PET-MAD-S 1.6 (machine-learned potential) gives PbSn4S5 (R-3m) a shear modulus (Hill average) of 27.21 GPa, a Young's modulus (Hill average) of 70.08 GPa, an elastic constant C11 of 90.73 GPa, an elastic constant C12 of 31.25 GPa, an elastic constant C13 of 44.10 GPa and an elastic constant C33 of 75.60 GPa.
PET-MAD-S 1.6 (machine-learned potential) gives Ti2W2Cu3 (P3m1, no. 156) a shear modulus (Hill average) of 81.65 GPa, a Young's modulus (Hill average) of 210.2 GPa, an elastic constant C11 of 298.0 GPa, an elastic constant C12 of 126.7 GPa, an elastic constant C13 of 82.17 GPa and an elastic constant C33 of 303.6 GPa.
SevenNet-0 (machine-learned potential) predicts that SrNiPdSn (P-6m2, no. 187) has a shear modulus (Hill average) of 24.74 GPa, a Young's modulus (Hill average) of 63.42 GPa, an elastic constant C11 of 121.5 GPa, an elastic constant C12 of 52.01 GPa, an elastic constant C13 of 24.14 GPa and an elastic constant C33 of 49.22 GPa.
PET-OMat-S (machine-learned potential) predicts that Sc2NiAl4Ge2 (I4/mmm) has a shear modulus (Hill average) of 52.14 GPa, a Young's modulus (Hill average) of 131.2 GPa, an elastic constant C11 of 157.8 GPa, an elastic constant C12 of 51.08 GPa, an elastic constant C13 of 54.44 GPa and an elastic constant C33 of 181.8 GPa.
PET-OMAD-S (machine-learned potential) gives Ca2LaAgSe4 (Cmmm, no. 65) a shear modulus (Hill average) of 19.87 GPa, a Young's modulus (Hill average) of 53.02 GPa, a Poisson's ratio (Hill average) of 0.334, a longitudinal speed of sound in a polycrystal of 3.897 km/s, a transverse speed of sound in a polycrystal of 1.944 km/s and an elastic Debye temperature of 220.9 K.
MACE-MPA-0 (machine-learned potential) gives Mg6Pt2Ag (P-3m1, no. 164) a shear modulus (Hill average) of 20.14 GPa, a Young's modulus (Hill average) of 55.17 GPa, an elastic constant C11 of 118.4 GPa, an elastic constant C12 of 66.43 GPa, an elastic constant C13 of 35.24 GPa and an elastic constant C33 of 125.4 GPa.
LDA+U gives Cs2NaInF6 (Fm-3m) a shear modulus (Hill average) of 27.88 GPa, a Young's modulus (Hill average) of 71.23 GPa, an elastic constant C11 of 97.41 GPa, an elastic constant C12 of 31.33 GPa and an elastic constant C44 of 24.89 GPa.
SevenNet-0 (machine-learned potential) predicts that Sc4Pd3 (R-3m, no. 166) has a shear modulus (Hill average) of 14.98 GPa, a Young's modulus (Hill average) of 42.57 GPa, an elastic constant C11 of 107.3 GPa, an elastic constant C12 of 82.29 GPa, an elastic constant C13 of 80.15 GPa and an elastic constant C33 of 107.0 GPa.
SevenNet-0 (machine-learned potential) predicts that ZnGeF6 (P-31c, no. 163) has a shear modulus (Hill average) of 28.91 GPa, a Young's modulus (Hill average) of 69.19 GPa, an elastic constant C11 of 64.15 GPa, an elastic constant C12 of 14.01 GPa, an elastic constant C13 of 23.54 GPa and an elastic constant C33 of 104.3 GPa.
MACE-MPA-0 (machine-learned potential) gives PbVO3 (P21/m, no. 11) (remark: doubtful: it relaxed to a cell whose proportions differ from the given one's by over 8%) a shear modulus (Hill average) of 25.48 GPa, a Young's modulus (Hill average) of 62.23 GPa, a Poisson's ratio (Hill average) of 0.221, a longitudinal speed of sound in a polycrystal of 3.408 km/s, a transverse speed of sound in a polycrystal of 2.039 km/s and an elastic Debye temperature of 263.4 K.
PET-OMat-S (machine-learned potential) predicts that ordered Hf0.5Ti2.5Ga2 (P4/m, no. 83) has a shear modulus (Hill average) of 64.76 GPa, a Young's modulus (Hill average) of 163.7 GPa, an elastic constant C11 of 214.1 GPa, an elastic constant C12 of 54.00 GPa, an elastic constant C13 of 96.78 GPa and an elastic constant C33 of 130.1 GPa.
N12 gives ordered ZnS0.75Se0.25 (P-4m2, no. 115) a shear modulus (Hill average) of 34.34 GPa, a Young's modulus (Hill average) of 89.39 GPa, an elastic constant C11 of 130.3 GPa, an elastic constant C12 of 34.28 GPa and an elastic constant C13 of 61.02 GPa.
PET-OMat-S (machine-learned potential) predicts that MnCoFe2Ni2 (P2/m, no. 10) has a shear modulus (Hill average) of 86.80 GPa, a Young's modulus (Hill average) of 192.6 GPa, a Poisson's ratio (Hill average) of 0.109, a longitudinal speed of sound in a polycrystal of 4.781 km/s, a transverse speed of sound in a polycrystal of 3.166 km/s and an elastic Debye temperature of 464.3 K.
SevenNet-0 (machine-learned potential) predicts that Nb6WSi (Pm-3, no. 200) (at the lattice parameters of V6WSi) has a shear modulus (Hill average) of 121.7 GPa, a Young's modulus (Hill average) of 340.5 GPa, an elastic constant C11 of 835.8 GPa, an elastic constant C12 of 427.4 GPa, an elastic constant C44 of 84.87 GPa and a Poisson's ratio (Hill average) of 0.399.
DFT (PBEsol) gives ordered Ba0.5Sr0.5GeSe2 (P2/m, no. 10) a shear modulus (Hill average) of 29.15 GPa, a Young's modulus (Hill average) of 73.64 GPa, a Poisson's ratio (Hill average) of 0.263, a longitudinal speed of sound in a polycrystal of 4.151 km/s and a transverse speed of sound in a polycrystal of 2.354 km/s.
PET-OMat-S (machine-learned potential) predicts that Ti4CrCu3 (P4/mmm) has a shear modulus (Hill average) of 32.58 GPa, a Young's modulus (Hill average) of 89.98 GPa, an elastic constant C11 of 157.4 GPa, an elastic constant C12 of 114.8 GPa, an elastic constant C13 of 112.5 GPa and an elastic constant C33 of 142.4 GPa.